We ran SOGGA on the intermetallic Pd₃Ag (0001) surface (#194) (film thickness 6.9 Å) and found that its electron work function is 5.21 eV.

When Ta on the Zr site (site 2 of 2) in D024 ZrPt₃ (1 out of 8) is calculated with r²SCAN+D3(BJ)-ATM, the ΔE_sub is 1.89 eV.

We ran PBEsol on a film with its surfaces parallel to the (100) planes of intermetallic Rh₆CoPt₂ (thickness ≈ 11 Å, indices referred to the ordered cell, Ir substituted for the outermost Rh) and found that its total magnetic moment per atom is 0.33 μB/atom.

We ran AM05 on the layered perovskite NaLaTiO₄ (100) surface (film thickness 9.4 Å) (remark: doubtful: it includes the strain energy of another functional's geometry) and found that its surface energy is 0.91 J m-2.

When the intermetallic Zr₈Au (100) surface (#139) (film thickness 14.3 Å) is calculated with PBEsol, the density of states N(E) averaged over approximately E_F ± 0.2 eV is 1.329 states/eV per atom.

When the In₃Al₂N₂P₃ (112̄0) surface (#160) (film thickness 7.6 Å) is calculated with HSE06 (remark: doubtful: the run may have ended in a false, metastable or unconverged electronic or spin state), the calculated energy band gap is 1.57 eV.

When the (11-20) surface of Ti3VCN3 (R3m) (4.4 Å film) is calculated with PBEsol, the surface energy is 3.20 J m-2.

We ran evGW0@r²SCAN on Ba3OS2 (P-3m1) and found that its calculated widest gap in the density of states around E_F is 3.408 eV and its calculated energy of the lowest unoccupied state relative to the highest occupied state is 3.408 eV.

When As on the Si site in calcium iridium silicide (Ca₂Ir₃Si) (#166) (1 out of 4) is calculated with rev-vdW-DF2, the density of states N(E) averaged over approximately E_F ± 0.4 eV is 0.661 states/eV per atom.

We ran PET-MAD-S 1.6 (machine-learned potential) on a neutral Cu-on-Ag antisite in AuAgCuIn (P3m1) (36-atom cell, from the pure elements) and found that its formation energy is 0.32 eV.

We ran PBEsol on Fe on the Cu site (site 3 of 4) in ordered Hf₀.₅Zr₀.₅Cu₃ (#25) (1 out of 24) and found that its density of states N(E) averaged over approximately E_F ± 0.4 eV is 0.527 states/eV per atom.

When a neutral Sb vacancy in gold tin antimonide (AuSnSb) (#156) (relative to the pure elements, supercell of 27 atoms) is calculated with AM05 (remark: doubtful: it includes the strain energy of another functional's geometry), the formation energy is 1.25 eV.

When hafnium zirconium oxide (HfZrO) (#10) is calculated with SCAN+rVV10, the density of states N(E) averaged over approximately E_F ± 0.4 eV is 0.403 states/eV per atom.

We ran PBEsol+D3(BJ) on the (010) facet of silver telluride (Ag₂Te₃) (#71) (film thickness 13.0 Å) (remark: doubtful) and found that its density of states N(E) averaged over approximately E_F ± 0.2 eV is 0.338 states/eV per atom.

We ran r2SCAN on Sn on the Ga site (5-fold site) in Ga₂O₃ (gallium sesquioxide) (#160) (1 out of 14) and found that its lattice parameter a is 3.195 Å, its cell length c is 18.01 Å, its average distance from the dopant site to its 5 nearest neighbors is 2.008 Å and its relative change in mean atomic volume is 3.407 %.

When the InGa₃P₂As₂ (010) surface (#8) (film thickness 6.0 Å) is calculated with HSE06@PBE, the calculated energy band gap is 1.02 eV.

When a neutral W vacancy in SrCa2WN4 (Pmn21) (32-atom cell) is calculated with LDA, the calculated widest gap in the density of states around E_F is 1.311 eV and the calculated energy of the lowest unoccupied state relative to the highest occupied state is 1.311 eV.

We ran HSE06 on a free-standing 2D crystal of ordered MoS₀.₅Te₁.₅ (#12) (3-layer slab) and found that its calculated energy band gap is 1.03 eV.

When the (100) facet of tungsten boride (W₂B₃) (#44) (film thickness 9.1 Å) is calculated with HSE06, the electron work function is 5.14 eV.

When the (100) surface of Ag2TeI4 (I4/m) (4.0 Å film) is calculated with r2SCAN, the mean nearest-neighbour distance is 2.802 Å, the film thickness (nucleus to nucleus) is 2.569 Å and the minimum interatomic distance is 2.749 Å.

When BeTi (Pm-3m) is calculated with HSE06, the calculated energy of the lowest unoccupied state relative to the highest occupied state is 0.000 eV.

When the (100) facet of strontium titanium nitride (SrTiN₂) (#129) (film thickness 13.5 Å) is calculated with vdW-DF3-opt2 (remark: doubtful: it includes the strain energy of another functional's geometry), the surface energy is 1.45 J m-2.

We ran PET-OMat-S (machine-learned potential) on intermetallic Pd₂Ag₇ (#162) and found that its bulk modulus B_0 is 101 GPa.

We ran PBEsol on intermetallic Zr₃Fe₂Au (#123) and found that its lowest zone-center optical phonon frequency (negative if imaginary) is 47.94 cm⁻¹.

We ran SevenNet-0+D3(BJ) (machine-learned potential) on AgF₂H (#166) and found that its volume per atom is 14.0 Å3/atom.

When the (100) facet of vanadium silicide (V₇Si) (#139) (film thickness 10.5 Å) is calculated with r2SCAN, the surface energy is 2.62 J m-2.

When the (010) surface of Pt2B (Pnnm) (11.2 Å film) is calculated with HSE06, the electron work function is 5.01 eV.

When Mg on the Ti site in B11 TiAg (1 out of 16) is calculated with r2SCAN, the lattice parameter a is 2.891 Å, the cell length c is 8.243 Å, the average distance from the dopant site to its 12 nearest neighbors is 2.890 Å and the relative change in mean atomic volume is 0.537 %.

When WC-type NbN (P-6m2) is calculated with PBEsol, the density of states N(E) averaged over approximately E_F ± 0.4 eV is 0.154 states/eV per atom.

We ran PBEsol on Ag substituting for Pd (site 2 of 3) in IrPd5 (P-6m2) (1 in 45) and found that its ΔE_sub is -0.03 eV.

We ran PET-OMat-S (machine-learned potential) on nickel gallium arsenide (Ni₇GaAs₂) (#139) and found that its lowest zone-center optical phonon frequency (negative if imaginary) is 97.94 cm⁻¹.

When BaHBr2 (P2/m) is calculated with PET-MAD-S 1.6 (machine-learned potential), the bulk modulus B_0 is 26 GPa.